Computed values

crystal	symmetry	system	functional	result
Co₂Ag₂Cu	R3m	point defect Co(Ag)⁰ (next to 6 Ag, 3 Co and 3 Cu), 35-atom cell	GGA-PBEsol	electronic density of states near the Fermi level (within about 0.4 eV) 0.960 states/eV per atom; DOS spin polarization near EF -68.82 %; M_tot per cell 25.05 μ_B; maximum site-projected spin moment 1.803 μ_B
Ca₂Ru₂BC	P4mm	-	HSE06	electronic density of states near the Fermi level (within about 0.4 eV) 0.339 states/eV per atom; Voigt–Reuss–Hill shear modulus 42.40 GPa; VRH Young's modulus 103.9 GPa; energy of mixing ΔE_mix (reference states: CaRuB and CaRuC, both in space group P4/nmm) -15.77 meV/atom; aggregate compressional wave velocity VP 5.375 km/s; polycrystalline transverse sound velocity 3.200 km/s
CaRuBi₂O₈	P2/m	point defect N(O) (site 1 of 3), 1 in 16	r²SCAN	electronic density of states near the Fermi level (within about 0.4 eV) 0.443 states/eV per atom
Ta₂Sn₃Se₁₀	P1̄	point defect V(Ta)⁰, 30-atom cell	GAM	electronic density of states near the Fermi level (within about 0.4 eV) 0.300 states/eV per atom